DFT results

| crystal | case | method | remark | result |
|---|---|---|---|---|
| surface reaction SiH2I2* → SiHI2* + H* on the Si-terminated IrSi(011) surface (axes b < a < c) | - | RPBE//rev-vdW-DF2 | it probably has a faster way to split; the reactant is unbound in this method, so this means little | forward barrier Ea,fwd, referenced to the adsorbed reactant 0.00 eV |
| dissociation of adsorbed AlFI into AlF* and I* on Al-terminated Al3Ta(110) | - | r2SCAN+rVV10//rev-vdW-DF2 | the same calculation in rev-vdW-DF2 missed its lab check; the saddle has no imaginary mode on a rigid slab | forward barrier Ea,fwd, referenced to the adsorbed reactant 0.68 eV |
| dissociation of adsorbed AlHBr2 into adsorbed AlBr2 and an adsorbed H atom on Al-terminated γ-TiAl(110) | - | optB88-vdW//rev-vdW-DF2 | the same calculation in rev-vdW-DF2 missed its lab check | forward barrier Ea,fwd, referenced to the adsorbed reactant 0.18 eV; transition-state energy relative to the gas-phase reactant -1.89 eV |
| CHNH(ads) → CNH(ads) + H(ads) on Si-terminated tetragonal MoSi2(112) | - | optB88-vdW//rev-vdW-DF2 | the same calculation in rev-vdW-DF2 missed its lab check | forward barrier Ea,fwd, referenced to the adsorbed reactant 1.12 eV |
| the reaction Mo((CH3)3CNH)(NH)* → Mo((CH3)3CNH)N* + H* on Mo/N-terminated β-Mo2N(001) | - | r2SCAN+rVV10//rev-vdW-DF2 | the same calculation in rev-vdW-DF2 missed its lab check | forward barrier Ea,fwd, referenced to the adsorbed reactant 1.27 eV |
| the reaction (CH3)2NNH2* → CH3N(CH2)NH2* + H* on Mo(110) | - | r2SCAN+rVV10//rev-vdW-DF2 | the same calculation in rev-vdW-DF2 missed its lab check | forward barrier Ea,fwd, referenced to the adsorbed reactant 0.52 eV; transition-state energy relative to the gas-phase reactant -1.46 eV |
| the reaction SiICH2CHCH2* → SiCH2CHCH2* + I* on Co/Si-terminated CoSi(100) | - | rev-vdW-DF2 | this method missed its lab check | forward barrier Ea,fwd, referenced to the adsorbed reactant 0.41 eV |
| HCOOH(a) → COOH(a) + H(a) on the Rh(211) facet | - | r2SCAN+rVV10//rev-vdW-DF2 | the same calculation in rev-vdW-DF2 missed its lab check; the slab's lower magnetic state isn't used | forward barrier Ea,fwd, referenced to the adsorbed reactant 0.08 eV; transition-state energy relative to the gas-phase reactant -1.11 eV |
| detachment of the CCHCHCHCH ring from Ir(cyclo[CCHCHCHCH])(CO)2* on Ir(111), with the ring and Ir(CO)2 both remaining adsorbed | - | RPBE//rev-vdW-DF2 | - | forward barrier Ea,fwd, referenced to the adsorbed reactant 0.62 eV |
| reaction Ru(tmm)(CO)3* → Ru(CO)3* + tmm* on Ru(0001) precovered with 7.5 H per nm² | 1.59 nm² cell, tmm: trimethylenemethane | rev-vdW-DF2 | this method missed its lab check on clean surfaces' barriers; an adsorbed state may be short-lived; DFT didn't follow the whole path | forward barrier Ea,fwd, referenced to the adsorbed reactant 0.40 eV |
| elementary step Ti(CH3)Cl3* + * → Ti(CH3)Cl2* + Cl* on C54-TiSi2(111) with Si termination | - | r2SCAN+rVV10//rev-vdW-DF2 | the same calculation in rev-vdW-DF2 missed its lab check | forward barrier Ea,fwd, referenced to the adsorbed reactant 0.80 eV; transition-state energy relative to the gas-phase reactant -0.29 eV |
| AlClI3* → AlI3* + Cl* on Al/Rh-terminated RhAl(110) | - | rev-vdW-DF2 | this method missed its lab check; only an estimate, as no saddle converged; further bonds break past the saddle | forward barrier Ea,fwd, referenced to the adsorbed reactant 0.48 eV |
| reaction cyclo[CH(SiI)CHCHCHCH]* → cyclo[CH(Si)CHCHCHCH]* + I* on Si-terminated TiSi(210) (axes b < c < a) | - | rev-vdW-DF2 | this method missed its lab check | forward barrier Ea,fwd, referenced to the adsorbed reactant 0.70 eV |
| the reaction Al(CH3)2(Cp)* → Al(CH3)2* + (Cp)* on Al-terminated RuAl(100) | - | optB88-vdW//rev-vdW-DF2 | the same calculation in rev-vdW-DF2 missed its lab check | forward barrier Ea,fwd, referenced to the adsorbed reactant 0.21 eV; transition-state energy relative to the gas-phase reactant -1.44 eV |
| CH2C(C)OH(a) → CHC(C)OH(a) + H(a) on the Cu(111) facet | - | RPBE//rev-vdW-DF2 | - | forward barrier Ea,fwd, referenced to the adsorbed reactant 1.75 eV |
| the reaction CH2NH2* → CHNH2* + H* on N-terminated ε-TaN(10-11) | - | optB88-vdW//rev-vdW-DF2 | the same calculation in rev-vdW-DF2 missed its lab check | forward barrier Ea,fwd, referenced to the adsorbed reactant 0.81 eV |